First-principles data

Calculations on a substitutional tellurium impurity at the arsenic site in a sheet of Fe$_2$AsI (25% Te) with LDA yield a DOS within ~0.4 eV of E$_F$ of 0.572 states/eV per atom, a spin polarization around the Fermi energy of -0.58 %, a total spin magnetic moment of the cell of 21.17 μB and a largest single-site spin moment (m$_{max}$) of 2.602 μB.

Calculations on a neutral N vacancy in antiperovskite La3InN (Pm-3m) (40-atom cell) with PBEsol yield a DOS within ~0.4 eV of E$_F$ of 0.656 states/eV per atom.

Calculations on a substitutional tin impurity at the titanium site (next to 6 N) in Ti$_3$CN$_2$ (P$\bar{3}$m1) (1 in 12) with r2SCAN yield a DOS within ~0.4 eV of E$_F$ of 0.389 states/eV per atom.

With PBEsol, we obtain for Ba$_3$K (Fm$\bar{3}$m) a DOS within ~0.4 eV of E$_F$ of 1.582 states/eV per atom, a ħω_p (directional average) of 2.351 eV, a direction-averaged resistivity scaling figure of merit (ρ$_{0λ}$) of 23.96 10⁻¹⁶ Ω m² and an enthalpy of mixing ΔH$_{mix}$ with respect to pure Im$\bar{3}$m potassium and Im$\bar{3}$m barium of 126.5 meV/atom.